Formula, System, Method, Remark, Harmonic frequency [cm-1]
"hydroxylated α-cristobalite SiO2(101) (single silanols, 4.9 OH/nm²)", "gain peak (mostly the antisymmetric C-H stretch of CH3 bonded to C) in the infrared difference spectrum (after less before, reacting groups only, field normal to the surface, 20 cm-1 line width) of the step O-HfCl3* + iPrOH → O-HfCl2(OiPr)* + HCl (earlier: HfCl4 binds at O-H and loses Cl as HCl), slab model with a cell area of 1.6 nm²", r2SCAN+rVV10, such values missed their lab check in r2SCAN+rVV10; the product may have lower forms, 3103